Calculated properties

Q: What does PBEsol give for ZnSiPSb (space group Cc)?
A: The average volume per atom is 22.4 A^3/atom.

Q: What does HSE06 give for L12 PbPt3 (space group Pm-3m, #221)?
A: The lowest q = 0 optical phonon frequency ν_opt (minus sign if imaginary) is 84.40 cm-1.

Task: estimate the SOGGA result for delafossite InAgO2 (space group R-3m, #166).
Answer: lowest q = 0 optical phonon frequency ν_opt (minus sign if imaginary) 83.28 cm-1

Q: What does PBEsol give for Al4Ga3As7 (space group I-4m2, #119)?
A: The shear sound speed (polycrystalline) is 3.058 km s⁻¹ and the Debye characteristic temperature from elastic data is 357.0 K.

Q: What does r²SCAN give for Nb3C2 (space group R-3c, #167)?
A: The phonon-induced electrical resistivity parallel to the basal plane at room temperature is 80.49 μΩ cm, the c-axis electron-phonon resistivity at room temperature is 33.10 μΩ cm, the λ_ep is 0.847 and the mean free path of electrons at room temperature is 2.555 nm.

Q: What does LDA give for TiNbTa4 (space group F-43m) (on the lattice of TiNbCr4)?
A: The DOS near E_F (about ±0.2 eV) is 0.786 states/eV per atom.

Q: What does HSE06 give for ordered MgZn0.5Cd0.5PtO4 (space group Imm2, #44)?
A: The E_f is -1.45 eV/atom.

Q: What does r²SCAN give for Cu2CdSiS4 (space group Pmn21) (+1.5% uniaxial strain along [010])?
A: The static ε_r is 9.2.

Q: What does HSE06 give for Si4C3Ge (space group Pmm2) (at 3 GPa)?
A: The calculated band-gap energy is 0.00 eV.

Q: What does Stillinger-Weber (force field) give for ZnCd5S2Te4 (space group P3m1, #156)?
A: The C44 is 22.93 GPa, the polycrystalline Poisson's ratio ν (Hill average) is 0.288, the aggregate compressional wave velocity V_P is 3.824 km s⁻¹, the shear sound speed (polycrystalline) is 2.086 km s⁻¹ and the Debye characteristic temperature from elastic data is 223.5 K.

Q: What does HSE06+D3(BJ) give for InSiTe2S (space group C2, #5) (at 0.5 GPa)?
A: The lowest q = 0 optical phonon frequency ν_opt (minus sign if imaginary) is 36.49 cm-1.

Q: What does r²SCAN give for MgB2C2 (space group Pnnm, #58)?
A: The lowest q = 0 optical phonon frequency ν_opt (minus sign if imaginary) is 152.8 cm-1, the lattice thermal conductivity at room temperature, averaged over x, y and z is 47.87 W m⁻¹ K⁻¹ and the average lattice thermal conductivity of the isotopically pure crystal at room temperature is 54.83 W m⁻¹ K⁻¹.

Task: estimate the PBEsol result for Hf2As (space group I4/mmm, #139).
Answer: average volume per atom 19.0 A^3/atom

Task: estimate the optB88-vdW result for Cu3Hf (space group Pm-3m, #221).
Answer: lowest q = 0 optical phonon frequency ν_opt (minus sign if imaginary) 55.01 cm-1

Task: estimate the HSE06 result for ordered LiInS0.5Te1.5 (space group C2, #5).
Answer: calculated band-gap energy 2.24 eV

Task: estimate the r²SCAN result for BaSiF6 (space group Fm-3m) (+3% biaxial strain in the (001) plane).
Answer: calculated minimum direct band gap 7.488 eV